DFT results

alpha-CaF₂(311) slab, film 6.5 angstroms in thickness by r2SCAN+rVV10 -> EA 1.51 eV
HfCrCo (Amm2), neutral Cr vacancy (next to 2 Co, 4 Cr and 6 Hf), 36-atom cell, from the pure elements by r²SCAN -> formation energy 2.56 eV
rhombohedral In₄ZnP₄S(11-20) slab (R3m), film 4.1 angstroms in thickness by PET-OMAD-S (machine-learned potential) -> specific surface energy 0.54 J/m2
Sr2InAs2 (Cmc21), (100) surface, 8.6 Å film by optB88-vdW -> theoretical lowest direct bandgap 0.408 eV
α-V₂Zn₃O₈, substitutional Fe impurity at the vanadium site, 1/4 substitution by HSE06 (remark: doubtful) -> substitution energy E_sub 6.75 eV
monoclinic Al₂In₃P₃Sb₂ (Cm) by PET-MAD-S 1.6 (machine-learned potential) -> ΔE_f -0.36 eV/atom
monoclinic Au₄Ta (C2/m), neutral Au vacancy defect (site 2 of 2), 30-atom supercell, Au-rich conditions by HSE06 (remark: doubtful: it includes the strain energy of another functional's geometry) -> formation energy 0.81 eV
monoclinic MnLiNaBr₂Cl₂ (Pm) by r2SCAN+SOC (remark: doubtful) -> hole conductivity effective mass (directional harmonic mean) 2.468 mₑ
Sc6Ge2PS3 (P-1) by r²SCAN -> unit-cell parameter a 3.768 Å, lattice parameter b 7.582 Å, lattice parameter c 8.466 Å
orthorhombic BiNi₂ZrSc₄ (Fmmm), substitutional Ag impurity at the Bi site, 1/4 substitution by PBEsol -> substitution energy E_sub 1.25 eV
tetragonal PtMo₂Ti₃ (P4/mmm) by EAM (force field) -> C44 94.31 GPa, Poisson's ratio (Hill) 0.326, longitudinal acoustic velocity (polycrystalline average) 5.440 km s⁻¹, isotropic aggregate V_S 2.762 km s⁻¹, Debye temperature Θ_D from the average sound velocity 362.6 K
trigonal Sn₃Ru₈FeSc₆ (P-31m), distant pair by PET-OMat-S (machine-learned potential) -> defect–defect interaction energy (negative if attractive) 0.006 eV